Q: What does LAK ΔSCF on r2SCAN geometries give for a Ga atom (with a share of the trapped electrons; neighbours O at 1.87, 1.91 and 1.98 Å; nearest metal In at 2.70 Å; 1.52 Å from the defect) at an O vacancy (charge 0; the missing O was bonded to 1 In, 1 Ga and 1 Zn; nearest metals Ga at 1.5 Å, In at 1.9 Å, Zn at 3.0 Å, Zn at 3.4 Å and Zn at 3.7 Å) in low-density a-InGaZnO$_{4}$ model with ρ = 5.24 g·cm⁻³ (remark: not checked against measurements; a learned potential made the glass)?
A: The Ga 2p core-level binding energy shift relative to the Ga average in the defect-free film is -0.13 eV.